C14H12CdN8S2 [C2/c]; r2SCAN+rVV10; bulk modulus divided by modulus of rigidity: 3.28; longitudinal speed of sound: 3.50 km s⁻¹; shear wave velocity: 1.63 km s⁻¹; mean acoustic wave velocity: 1.84 km s⁻¹; Debye temperature θD: 245 K; κL,min: 0.75 W/m·K
LaRhCuSn2 [P4/nmm]; r²SCAN; lightness in the CIE L*a*b* color space: 74; a* coordinate in CIELAB color space: -2; b*: 7; C*: 7